{"formula": "Zr2Si", "sg": "I4/mcm", "case": "randomly placed Si atoms on Zr sites, 6.2 per 100 lattice sites, or 9% of the Zr sites", "xc": "LDA on PBEsol geometries", "density of states at the Fermi level [states/(eV atom)]": 0.53}
{"formula": "cubic hafnium nitride", "sg": "Fm-3m", "case": "Ru randomly substituted for Hf, c = 2.9/100 per lattice site, or 6% relative to Hf sites only", "xc": "r2SCAN on PBEsol geometries", "remark": "many defects may have changed form on relaxing", "density of states at the Fermi level [states/(eV atom)]": 0.28}
{"formula": "cubic scandium trialuminide", "sg": "Pm-3m", "case": "Ge randomly substituted for Al, c = 2.9/100 per lattice site, or 4% relative to Al sites only", "xc": "DFT-PBEsol", "density of states at the Fermi level [states/(eV atom)]": 0.36}
{"formula": "trigonal ditantalum nitride", "sg": "P-3m1", "case": "isolated [10-10] nanowire with a diameter of 0.62 nm, made, 12-atom Ta8N4 repeat unit", "xc": "PBEsol + non-self-consistent spin-orbit coupling on rescaled r2SCAN geometries", "remark": "run without spin, though it may be magnetic", "density of states at the Fermi level [states/(eV atom)]": 1.25}